Simulation summary

[revPBE] SiGeS2Se2, nanosheet: ionization potential = 5.84 eV
[HSE06] SnSiSSe3, nanosheet, -1.2% in-plane biaxial strain (remark: doubtful): ionization potential = 5.97 eV